| Formula | Space group | Method | Remark | net magnetization [Bohr magnetons per atom] |
|---|---|---|---|---|
| trigonal BaCo<sub>2</sub>O<sub>6</sub> | P-31m | HSE | - | 0.44 |
| orthorhombic TiAg<sub>2</sub>Au | Fmmm | DFT-LDA | - | 0.00 |
| hexagonal Co<sub>2</sub>Si | P-62m | HSE | - | 0.73 |
| rhombohedral Ba<sub>2</sub>OsBiO<sub>6</sub> | R-3 | r2SCAN+SOC | not the ground state | 0.29 |